Computed values

## Cr1 O7 P2 Tl1 [P2₁/c]
r2SCAN+U results
enthalpy of formation: -2.35 eV per atom

## AlTa3O9 [Pmc21]
r2SCAN results
enthalpy of formation: -3.01 eV per atom

## CaLa4Mo2O12 [P-1]
r2SCAN+U results
enthalpy of formation: -3.16 eV per atom

## Ge1 In1 Se1 [R3̄m]
r2SCAN results
enthalpy of formation: -0.45 eV per atom

## Cu2 Si2 Y1 [I4/mmm]
r2SCAN results
enthalpy of formation: -0.63 eV per atom

## Hg1 Mg1 P4 Sn2 [I4̄]
r2SCAN+rVV10 results
enthalpy of formation: -0.20 eV per atom

## Bi2 Cs2 In1 Na1 [Ibam]
r2SCAN+rVV10 results
enthalpy of formation: -0.57 eV per atom

## Mn1 O4 Te1 [P2/c]
r2SCAN+U results
enthalpy of formation: -1.51 eV per atom

## wurtzite zinc(II) oxide
PBEsol results
enthalpy of formation: -1.47 eV per atom
expt.: formation enthalpy = -348.28 kJ/mol (zincite, 298 K)

## Ba1 O6 Sr1 W1 Zn1 [F4̄3m]
HSE06 results
enthalpy of formation: -2.49 eV per atom

## Zn2SiTe4 [I-42m]
r2SCAN+rVV10 results
enthalpy of formation: -0.33 eV per atom

## Cd1 Hg1 Te2 [R3m]
r2SCAN+rVV10 results
enthalpy of formation: -0.34 eV per atom

## HgCd4Te5 [R3m]
r2SCANh results
enthalpy of formation: -0.54 eV per atom

## F2 N2 O4 Xe1 [P1̄]
rev-vdW-DF2 results
enthalpy of formation: -0.43 eV per atom

## Co4 Mn1 Th1 [Cmmm]
r2SCAN results
enthalpy of formation: -0.09 eV per atom

## hexagonal FeInO₃
r2SCAN+U results
enthalpy of formation: -1.81 eV per atom

## Mn2 O8 Sn3 [P6₃mc]
r2SCAN+U results
enthalpy of formation: -1.93 eV per atom

## Au1 Co3 Sb12 [R3̄]
LDA results
enthalpy of formation: -0.16 eV per atom

## Ag1 B1 Cd2 S4 [Pmn2₁]
r2SCAN results
enthalpy of formation: -0.57 eV per atom

## Hf1 W7 [Im3̄m]
r2SCAN results
enthalpy of formation: 0.02 eV per atom

## Fe1 Ge1 Sc1 [P6̄2m]
r2SCAN results
enthalpy of formation: -0.58 eV per atom

## Ag6 Cl12 Mn1 [R3̄]
r2SCAN+rVV10 results
enthalpy of formation: -0.78 eV per atom

## Ba1 O6 W2 [Cmcm]
HSE06 results
enthalpy of formation: -2.35 eV per atom

## Ga2 Sc1 Zr2 [P4/mbm]
r2SCAN results
enthalpy of formation: -0.62 eV per atom